Calculated properties

Crystal & Symmetry & System & Functional & Result \\
\hline
Mg$_{4}$Ag$_{5}$Bi & P4/mmm & $\mathrm{Sb_{Bi}}$ center, 1 out of 4 & r²SCAN & cell length a 3.368 Å; cell parameter along the c axis 16.96 Å; mean dopant–neighbour distance over the 14 closest atoms 3.298 Å; per-atom volume change ΔV/V$_{0}$ -0.475 % \\
ordered Li$_{2}$MnBr$_{3.5}$Cl$_{0.5}$ & Imm2 & middle pair & HSE & cell length a 7.728 Å; lattice parameter b 15.42 Å; cell parameter along the c axis 11.08 Å; minimum distance between the two chlorine atoms 5.146 Å \\